substitutional O at the N site in an amorphous HfO₂ stack between TiN(111) electrodes with 5.2 extra O/nm², 3.6 Å inside the electrode from interface 1, at a site bonded to 6 Ti, 8.6×10¹³ per cm²
functional: LAK
remark: one site in one model; not checked against measurements
formation energy at the metal gate Fermi level, chemical potentials from O₂ and N₂ molecules: -1.86 eV